Simulation summary

We ran rev-vdW-DF2 on the reaction SiH2OC(CF3)(CHC(CF3)(O))* → hfac* + SiH2* on Ir(100) (hfac: hexafluoroacetylacetonate) (remark: the saddle is mainly another motion than the bond's breaking; further bonds break past the saddle) and found that its O-Si separation at the saddle point for the dissociating bond is 1.79 Å, its transition-state imaginary-mode wavenumber with immobile slab atoms, sign dropped is 311 cm-1, its net adsorbate charge at the transition state from Bader analysis is -0.36 e and its E_ZPE(TS) − E_ZPE(IS) is -0.08 eV.
When the removal of one surface atom as NH3(g) on β-Si₃N₄(0001) surface bearing 6.0 NH₂ and 6.0 NH per nm², with 0.7 HF per nm² adsorbed (simulation cell with a 1.50 nm² cross-section parallel to the surface) is calculated with RPBE//r2SCAN+rVV10 (remark: not checked against measurements; an upper bound), the removal energy at the easiest site found, with any ligands taken from the surface is -0.03 eV.
We ran transition-state theory with Eckart tunneling on ωB97M-V//ωB97X-D3(BJ) (ωB97X-V for some structures) on the gas-phase oxidative addition Ru(PhEt) + HF → RuH(PhEt)F (PhEt: ethylbenzene) (remark: this method missed its lab check on rates; needs a change of spin, so may be far slower; may be far slower at low pressure; a path in another spin may be far faster) and found that its log10 of the triplet-channel high-pressure limiting rate coefficient in cm³ molecule⁻¹ s⁻¹ at 100 °C is -16.9, its log10 of the triplet-channel high-pressure limiting rate coefficient in cm³ molecule⁻¹ s⁻¹ at 200 °C is -16.0, its log10 of the triplet-channel high-pressure limiting rate coefficient in cm³ molecule⁻¹ s⁻¹ at 300 °C is -15.3 and its log10 of the triplet-channel high-pressure limiting rate coefficient in cm³ molecule⁻¹ s⁻¹ at 400 °C is -14.8.
When EtSH adsorbed on bare anatase TiO2(001) (coverage 0.78 per nm², reacted: split into C2H5S (on Ti) and H (on O), 1 S-H bond opened) is calculated with HSE06-D3//r2SCAN+rVV10 (remark: not checked against measurements; the real surface's reconstruction is left out; the surface is metastable, as it has a lower form; other products may be lower), the reactive adsorption energy E_ads vs. gas-phase adsorbate (more negative = stronger binding) is -2.09 eV.
When gaseous NiCl2 (name: nickel dichloride) is calculated with G0W0@ωB97X-D3(BJ)//ωB97X-D3(BJ) (remark: not checked against measurements), the ionisation energy of occupied level 1, counted from the highest, degenerate levels grouped is 11.8 eV, the ionisation energy of occupied level 2, counted from the highest, degenerate levels grouped is 12.1 eV, the ionisation energy of occupied level 3, counted from the highest, degenerate levels grouped is 12.1 eV, the ionisation energy of occupied level 4, counted from the highest, degenerate levels grouped is 12.1 eV, the ionisation energy of occupied level 5, counted from the highest, degenerate levels grouped is 12.5 eV and the ionisation energy of occupied level 6, counted from the highest, degenerate levels grouped is 12.8 eV.
We ran harmonic transition-state theory on optB88-vdW//rev-vdW-DF2 on the dissociation of Al(CH₃)₃* into Al(CH₃)₂* and CH₃* on the Al/Rh-terminated RhAl(110) surface precovered with 15.8 Rh atoms per nm² (1.01 nm² of surface per periodic cell) (remark: the same calculation in rev-vdW-DF2 missed its lab check on clean surfaces' barriers; only an estimate, as no saddle converged; further bonds break past the saddle) and found that its log10 of the reactive sticking coefficient at 300 °C is 0.0.
We ran harmonic transition-state theory on RPBE//rev-vdW-DF2 on the reaction CH3OH* → CH3O* + H* on Mo(110) precovered with 8.9 Cl per nm² (1.12 nm² cell) (remark: the layer rearranges into a higher form than its reference, and a lower one may exist) and found that its log10 of the backward rate constant in site⁻¹ s⁻¹ at 300 °C and unit coverages is 3.8.
When an O atom (bonded to 1 In, 1 Ga and 1 Zn; 3.93 Å from the defect) at interstitial H (charge -1; as H on metal; nearest metals In at 1.8 Å, Zn at 1.9 Å, Zn at 2.5 Å, Zn at 3.0 Å and Zn at 3.0 Å) in In-Ga-Zn oxide (amorphous, 1:3:6 metal atomic ratio) is calculated with LAK on r2SCAN geometries (remark: such values missed their lab check; a learned potential made the glass; usually not the lowest form at this charge), the ¹⁷O quadrupolar coupling constant C_Q is 3.49 MHz.
We ran rev-vdW-DF2 on the Au_3 cluster on a 1T-SnS₂ monolayer (most stable configuration found, no reaction with the surface) (remark: the same calculation in r2SCAN+rVV10 missed its lab check; a much lower form may have been missed; the flat form may be barely stable, or a saddle) and found that its formation energy per atom relative to the bulk metal is 1.14 eV and its cluster binding energy per atom with respect to atoms in vacuum (> 0 if bound) is 2.23 eV.
When Re_{Al} in GaAlSb₂ (P-4m2) (ordered alloy) is calculated with DD-RSH-CAM (remark: spin-orbit coupling matters here, and is left out; less sure for a partly filled d or f shell; a charge may not be stable), the charge-state transition level (−/0) referenced to the VBM is 1.11 eV and the charge-state transition level (−/0) under the CBM is 0.05 eV.
When the etch reaction CuCl(s) + DME(g) → CuCl(DME)(g) (DME = 1,2-dimethoxyethane) of solid CuCl (F-43m) is calculated with RPBE//r2SCAN+rVV10 (remark: only r2SCAN+rVV10 has a lab check's verdict), the energy change of the overall reaction per etched atom is 0.37 eV.
When the reaction La(tfac)2* + F* + Htfac(g) → La(tfac)3* + HF(g) (tfac = trifluoroacetylacetonate) at a top La atom (originally bonded to 9 F) on (0001) LaF₃ (simulation cell with a 1.33 nm² cross-section parallel to the surface) is calculated with HSE06-D3(BJ)//r2SCAN+rVV10 (remark: not checked against measurements; a state may be metastable), the reaction energy of the ligand's uptake is 0.57 eV.
When Au_{Si} in zinc-blende SiGe (an ordered alloy, charge 0, spin 1/2, about Cs symmetry, nucleus: Ge with 3 Si at 2.38 to 2.41 Å and 1 Au at 2.51 Å, with the most spin, mean of 2 alike) is calculated with PBEsol on HSE06 geometries (remark: not the lowest state that a search found; the ground state is unsure; sensitive to the k-mesh; rough, as it's sensitive to the k-mesh; the isotropic part lacks core polarization), the a_iso(⁷³Ge) is -24.7 MHz and the anisotropic ⁷³Ge hyperfine coupling constant b (A∥ = a + 2b) is -6.97 MHz.
When the elementary step *N₂H₄ → 2 *NH₂ on Ru(10-15) in the presence of 5.9 preadsorbed C₂H₅ species per nm² (1.35 nm² of surface per periodic cell) is calculated with harmonic transition-state theory on r2SCAN+rVV10//rev-vdW-DF2 (remark: the same calculation in rev-vdW-DF2 missed its lab check on clean surfaces' barriers; the layer has a lower arrangement that the search missed; the layer rearranges into a higher form than its reference, and a lower one may exist; the search may have missed a lower arrangement of the layer; any barrier to entering the layer is left out), the base-10 logarithm of the reaction probability per incident gas molecule at 300 °C, if not blocked by the layer is -1.4.
We ran DFT-r2SCAN on a single Si vacancy in the near-interface region of Al₂O₃ on (001)-oriented Si (8.6 Å into the Si from interface 1, upper (001) face of Si against Al₂O₃, site bonded to 4 Si, EF at the Si VBM, vs. Si) (remark: one site in one model; the defect moves or rebonds away from this site; not checked against measurements) and found that its E_f (q = -1) is 4.32 eV.
When the ligand transfer F* + Ga(NMe2)3 → NMe2* + GaF(NMe2)2, which hands NMe2 to a top In atom (originally bonded to 6 F) on InF3(01-12) (1.17 nm² cell) is calculated with r2SCAN+rVV10 (remark: the saddle may be that of another motion), the atomic charge of the reacting In atom at the transition state from Bader analysis is 2.07 e, the atomic charge of the reacting F atom at the transition state from Bader analysis is -0.74 e, the atomic charge of the reacting Ga atom at the transition state from Bader analysis is 1.76 e and the atomic charge of the reacting N atom at the transition state from Bader analysis is -1.15 e.